Compound; Space group; System; Theory; Remark; Result
Mo; Im-3m, no. 229; W impurity on the (110) surface, non-reconstructed (5 4 -1) slab, steps ∥ [1-11], 11.5 Å terraces, 8.1 Å of step per W atom; DFT-PBEsol; not checked against measurements; "energy gain on moving from the preferred terrace site to the preferred step site (positive if more stable at the step) 0.12 eV; ΔE_step per unit step length (W, terrace → step) -15 meV/Å; base-10 logarithm of the occupation of the most favourable step site relative to the most favourable terrace site (dilute Boltzmann approximation, 25 °C) 2.0; base-10 logarithm of the occupation of the most favourable step site relative to the most favourable terrace site (dilute Boltzmann approximation, 200 °C) 1.3; base-10 logarithm of the occupation of the most favourable step site relative to the most favourable terrace site (dilute Boltzmann approximation, 400 °C) 0.9"
Cu; Fm-3m, no. 225; atomic fluorine adsorbed on the (111) surface, close-packed A step (square microfacet), unreconstructed vicinal (557) surface, terrace width 12.4 Å, one F per 7.6 Å of step length; DFT-PBEsol; not checked against measurements; "energy gain on moving from the preferred terrace site to the preferred step site (positive if more stable at the step) 0.39 eV; ΔE_step per unit step length (F, terrace → step) -51 meV/Å; base-10 logarithm of the occupation of the most favourable step site relative to the most favourable terrace site (dilute Boltzmann approximation, 25 °C) 6.6; base-10 logarithm of the occupation of the most favourable step site relative to the most favourable terrace site (dilute Boltzmann approximation, 200 °C) 4.1; base-10 logarithm of the occupation of the most favourable step site relative to the most favourable terrace site (dilute Boltzmann approximation, 400 °C) 2.9"
Ru; P6_3/mmc, no. 194; Al impurity on the (0001) surface, type-B close-packed step (triangular microfacet) of the unreconstructed (01-19) vicinal face, alternating A and B steps at a mean spacing of 10.5 Å, Al coverage of one per 8.1 Å of step; RPBE on rescaled PBEsol geometries; "not checked against measurements; the binding is too near zero to tell its sign"; "energy gain on moving from the preferred terrace site to the preferred step site (positive if more stable at the step) 0.03 eV; ΔE_step per unit step length (Al, terrace → step) -4 meV/Å; base-10 logarithm of the occupation of the most favourable step site relative to the most favourable terrace site (dilute Boltzmann approximation, 25 °C) 0.5; base-10 logarithm of the occupation of the most favourable step site relative to the most favourable terrace site (dilute Boltzmann approximation, 200 °C) 0.3; base-10 logarithm of the occupation of the most favourable step site relative to the most favourable terrace site (dilute Boltzmann approximation, 400 °C) 0.2"